Simulation summary

We ran DFT (r2SCAN) on the point defect Cr_Ga in AlGa3P4 (P-43m) (chemically ordered alloy) and found that its Bader charge of the Cr atom in charge state +1 is 1.14 e, its Bader charge of the Cr atom in charge state 0 is 1.12 e, its Bader charge of the Cr atom in charge state -1 is 1.02 e and its Bader charge of the Cr atom in charge state -2 is 0.84 e.